DFT results

CH$_{3}$Cl on Si-terminated HfSi(210) (b < c < a setting) | rev-vdW-DF2 | smallest bond length between Cl of the adsorbate and Hf of the surface 2.67 Å | carbon–hydrogen bond length in the adsorbate 1.09 Å | carbon–chlorine bond length in the adsorbate 1.82 Å